| Compound | Case | Theory | Remark | Result |
|---|---|---|---|---|
| clean Au(111) | Cl atom (in ClMoO2; bonded to Mo) of the adsorbed product of the step MoO2Cl2 → MoO2Cl* + Cl*, adsorbed at an areal density of 0.86/nm² | r²SCAN ΔSCF on r²SCAN+rVV10 geometries | not checked against measurements; the real surface's full reconstruction is left out; the product may have lower forms | BE(Cl 2p3/2) + Φ(adsorbate-free surface) − BE(Cl 2p3/2, Cl bonded to Mo in MoO2Cl2 gas) -3.11 eV; Cl 2p3/2 BE shift, initial-state part (adsorbate-free surface WF added, reference: Cl bonded to Mo in gas-phase MoO2Cl2) -0.66 eV; Cl 2p3/2 BE shift due to final-state effects, referenced to Cl bound to Mo in MoO2Cl2 vapor (WF of the adsorbate-free surface added to the BE) -2.45 eV |
| surface-bound HF on aluminum-terminated Ni2Al3(10-11) | - | detailed balance with unit sticking on rev-vdW-DF2 | this method missed its lab check on binding energies | log10 of the desorption rate constant in s⁻¹ at 200 °C 10.6; log10 of the desorption rate constant in s⁻¹ at 300 °C 11.3; log10 of the desorption rate constant in s⁻¹ at 400 °C 11.7 |